{"formula": "ScMnRh2", "sg": "Fm-3m, #225", "xc": "r2SCAN+rVV10", "volume [Å³/atom]": 15.0}
{"formula": "RhTl", "sg": "P63/mmc, #194", "case": "spin-restricted", "xc": "DFT-r2SCAN", "volume [Å³/atom]": 20.5}
{"formula": "CuCrF6", "sg": "P21/c", "xc": "r2SCAN+U", "volume [Å³/atom]": 11.4}
{"formula": "Ti2CrH6", "sg": "Fm-3m, #225", "xc": "DFT-r2SCAN", "volume [Å³/atom]": 6.7}